Simulation summary

We ran HSE06 with spin-orbit coupling on cubic PbGeO3 (lead metagermanate) (Pm-3m) and found that its offset of the lowest direct bandgap above the fundamental bandgap (HSE06 hybrid functional with spin–orbit interaction) is 2.12 eV and its HSE06 band gap reduction due to spin-orbit coupling is 0.03 eV.
When Th2Se3S (P21/m) is calculated with HSE06 with spin-orbit coupling, the offset of the lowest direct bandgap above the fundamental bandgap (HSE06 hybrid functional with spin–orbit interaction) is 0.00 eV and the HSE06 band gap reduction due to spin-orbit coupling is 0.20 eV.
When MgCd2S3 (Cmc21) is calculated with HSE06 with spin-orbit coupling, the offset of the lowest direct bandgap above the fundamental bandgap (HSE06 hybrid functional with spin–orbit interaction) is 0.00 eV and the HSE06 band gap reduction due to spin-orbit coupling is 0.02 eV.
We ran HSE06 with spin-orbit coupling on wurtzite magnesium telluride (P63mc) and found that its offset of the lowest direct bandgap above the fundamental bandgap (HSE06 hybrid functional with spin–orbit interaction) is 0.00 eV and its HSE06 band gap reduction due to spin-orbit coupling is 0.27 eV.